Computed values

Calculations on Mn in an interstitial position in diamond-cubic Ge (at the measured lattice, charge +2, spin 5/2, about Td symmetry, nucleus: Ge with 4 Ge at 2.44 to 2.45 Å, 5.02 Å from the atom with the most spin, mean of 4 alike) with HSE06 hybrid DFT (remark: the isotropic part lacks core polarization) yield a principal ⁷³Ge hyperfine value (smallest in size) of -0.96 MHz, a principal ⁷³Ge hyperfine value (middle in size) of -0.96 MHz and a principal ⁷³Ge hyperfine value (largest in size) of -1.56 MHz.